Computed values

When AlAsCa$_2$O$_6$ (Fm-3m) (pressure: 6 GPa) is calculated with DFT-PBE, the CBM effective mass is 0.35 m₀.
We ran DFT-PBEsol on Ba$_2$O$_6$SSr (Fm-3m) and found that its CBM effective mass is 0.49 m₀.
When Al$_2$Te$_3$ (R3) is calculated with DFT-PBEsol (remark: doubtful), the CBM effective mass is 0.29 m₀.
When CsRbZrF6 (P-3m1) (-0.75% uniaxial strain along [1-100]) is calculated with DFT-PBEsol (remark: doubtful: the result may have an error that comes from the set-up or the analysis), the CBM effective mass is 4.27 m₀.